ZrNbCAs in P-3m1, No. 164 by BEEF-vdW (remark: doubtful: it includes the strain energy of another functional's geometry) -> formation energy per atom -0.9 eV/atom
HgAsP (11-20) surface in R3m, No. 160, t_film = 7.0 Å by HISS+SOC -> E_vac − E_CBM 4.8 eV
CuGaSi2O6 in R3, No. 146, neutral oxygen-site vacancy (V_O) (next to 1 Ga and 2 Si), 40-atom supercell, elemental reference states by r²SCAN -> E_form 4.9 eV
MgZn5O6 in Pm, No. 6, silver substitutional on zinc (Ag_Zn) (site 3 of 5), 1 out of 10 by r²SCAN -> a 5.601 Å, unit-cell parameter b 3.243 Å, c lattice constant 7.983 Å, ⟨d⟩ from the doped site to its 4 NNs 2.190 Å, relative change in mean atomic volume 2.437 %
MgCdS2 in P3m1, No. 156, neutral magnesium interstitial (Mg_i), 32-atom supercell, elemental reference states by GGA-PBEsol -> E_form 1.3 eV
Nb6SnS8 in P-3, No. 147, neutral sulfur-site vacancy (V_S) (6-fold site), calculated in a cell of 30 atoms by HSE06 (remark: doubtful) -> electronic density of states near the Fermi level (within about 0.4 eV) 0.180 states/eV per atom
Ga3N2P (11-20) surface in P3m1, No. 156, t_film = 5.1 Å by HSE12 -> E_vac − E_CBM 3.9 eV
Hf4MnFe3 in P4/mmm by GGA-PBEsol -> bulk modulus 184 GPa
CoNi5 in Cmmm, (010) surface, 10.4 Å film by GGA-PBEsol -> E_surf 2.6 J/m^2
L12 CoPt3, nickel substitutional on platinum (Ni_Pt), 1 out of 24 by HSE06 -> electronic density of states near the Fermi level (within about 0.4 eV) 0.511 states/eV per atom, spin polarization near the Fermi level -7.65 %, largest single-site spin moment (m_max) 2.485 Bohr magnetons
RhNi (100) surface in I41/amd, No. 141, t_film = 7.2 Å by LDA -> electronic density of states near the Fermi level (within about 0.2 eV) 1.926 states/eV per atom
CaLaCuTe3 (110) surface in P21/m, No. 11, t_film = 7.7 Å by r²SCAN -> E_vac − E_CBM 3.0 eV
InGaSSe in Cm, No. 8, sheet, 1L by HSE06@PBE -> ionization potential 5.9 eV
Ti2Nb in I4/mmm, (001) surface, 4.4 Å film by r2SCAN+SOC -> electronic density of states near the Fermi level (within about 0.2 eV) 1.937 states/eV per atom
Ir4Ag2Rh in Cmcm, No. 63 by LDA -> electronic density of states near the Fermi level (within about 0.4 eV) 1.066 states/eV per atom
Ti3Se4 in C2/m, (110) surface, 6.7 Å film by GGA-PBEsol -> E_surf 0.9 J/m^2